First-principles data

bare TiN(100), reaction [C6H6N]* + Mo(MeCp)(CO)2(NO) → [C6H6N]Mo(MeCp)(CO)(NO)* + CO (Mo(MeCp)(CO)2(NO) = dicarbonyl(methylcyclopentadienyl)(nitrosyl)molybdenum) at a full inhibitor layer of aniline (bound by aniline → C6H6N* + ½ H2; 4.5 per nm²), less one molecule per cell,, 1.78 nm² cell, gas at 10 Pa; transition-state theory on optB88-vdW//r2SCAN+rVV10 (remark: not checked against measurements; from a constrained structure, not a true saddle; its electronic state is in doubt; with estimated vibrations); lg(k/s⁻¹) for the reaction starting from the adsorbed state, 250 °C -4.8
bare W(110), reaction [C3H5O]* + Hf(NMe2)4 → NMe2* + [C3H5O]Hf(NMe2)3* (Hf(NMe2)4 = tetrakis(dimethylamido)hafnium) at a full inhibitor layer of acetone (bound by acetone → C3H5O* + ½ H2; 4.7 per nm²), less one molecule per cell,, 1.48 nm² cell, gas at 10 Pa; transition-state theory on rev-vdW-DF2//r2SCAN+rVV10 (remark: not checked against measurements; an unconfirmed saddle; with estimated vibrations); lg(k/s⁻¹) for the reaction starting from the adsorbed state, 250 °C -7.9
clean Ru(0001), triethylaluminium adsorbed on a full inhibitor layer of butanethiol (bound by BuSH → C4H9S* + ½ H2; 5.7 per nm²), less one molecule per cell,, lateral cell area: 1.57 nm²; optB88-vdW//r2SCAN+rVV10 (remark: not checked against measurements); adsorption energy for molecular (undissociated) adsorption, negative if favorable -0.68 eV
amorphous HfO₂ with 6.7 OH per 100 Å² of surface, reaction [C3H7O]* + Hf(NMe2)4 → NMe2* + [C3H7O]Hf(NMe2)3 (Hf(NMe2)4 = tetrakis(dimethylamido)hafnium) at a full inhibitor layer of isopropanol (bound by iPrOH + OH* → C3H7O* + H2O; 5.0 per nm²), 1.19 nm² supercell, gas pressure 10 Pa; transition-state theory on ωB97M-V//r2SCAN+rVV10 (remark: not checked against measurements; from a constrained structure, not a true saddle; one patch of a glass that a learned potential made; the separated products may be too high; the top may be a constrained point on the way into the layer; with estimated vibrations); base-10 logarithm of the per-site net rate in s⁻¹ at 150 °C, assuming no competing reactions -28.7; base-10 logarithm of the per-site net rate in s⁻¹ at 250 °C, assuming no competing reactions -24.7; base-10 logarithm of the per-site net rate in s⁻¹ at 350 °C, assuming no competing reactions -22.0
clean Mo(110), diethylzinc adsorbed on a full inhibitor layer of butanethiol (bound by BuSH → C4H9S* + ½ H2; 5.9 per nm²), less one molecule per cell,, lateral cell area: 1.54 nm²; r2SCAN+rVV10; closest Zn···H contact, Zn of the molecule to H of an inhibitor 2.78 Å; h(Zn) of the precursor above the uppermost heavy atom of the unperturbed layer 2.2 Å; sum of the Bader net atomic charges over the adsorbed molecule 0.00 e
clean Cu(111), RuO4 adsorbed on a full inhibitor layer of 1-octanethiol (bound by OctSH → C8H17S* + ½ H2; 6.1 per nm²), lateral cell area: 1.48 nm²; r2SCAN+rVV10; closest O···H contact, O of the molecule to H of an inhibitor 2.50 Å; h(Ru) of the precursor above the uppermost heavy atom of the unperturbed layer 3.0 Å; sum of the Bader net atomic charges over the adsorbed molecule -0.34 e
hydroxylated hexagonal La₂O₃(0001) (10.0 OH/nm²), reaction O-H* + Hf(NMe2)4 → O-Hf(NMe2)3* + HNMe2 (Hf(NMe2)4 = tetrakis(dimethylamido)hafnium), 1.20 nm² supercell, gas pressure 10 Pa; transition-state theory on r2SCAN+rVV10 (remark: this method missed its lab check on sticking probabilities; a lower path may exist; includes a rearrangement of the surface; other bonds change too; the slab has a lower form; the surface has many forms, and lower ones may exist); Arrhenius E_a of the reaction from the adsorbed state at 250 °C 0.20 eV; log10(ν / s⁻¹) of the reaction out of the adsorbed state at 250 °C 12.9; lg(k/s⁻¹) for the reaction starting from the adsorbed state, 250 °C 11.0
amorphous SiO2 with 4.1 OH per nm², reaction O-[C3H9Si]* + NiCp2 → O-Ni(C5H5)* + [C3H9Si]C5H5 (NiCp2 = bis(cyclopentadienyl)nickel) at a full inhibitor layer of (dimethylamino)trimethylsilane (bound by SiMe3(NMe2) + H* → SiC3H9* + C2H7N; 2.8 per nm²), less one molecule per cell,, 1.45 nm² cell, gas at 10 Pa; transition-state theory on r2SCAN+rVV10 (remark: not checked against measurements; a higher saddle may lie on the way; an unconfirmed saddle; one patch of a glass that a learned potential made; the slab has a lower form; with estimated vibrations); log10(ν / s⁻¹) of the reaction out of the adsorbed state at 250 °C 11.7; lg(k/s⁻¹) for the reaction starting from the adsorbed state, 250 °C -20.4
bare amorphous Al₂O₃ substrate, reaction [C6H6N]* + HfCl4 → Cl* + [C6H6N]HfCl3 at a full inhibitor layer of aniline (bound by aniline → C6H6N* + H*; 2.7 per nm²), less one molecule per cell,, lateral cell area: 1.11 nm²; HSE06-D3(BJ)//r2SCAN+rVV10 (remark: not checked against measurements; from a constrained structure, not a true saddle; one patch of a glass that a learned potential made; the products lie above the transition state); energy of the transition state with respect to the separated reactants -0.41 eV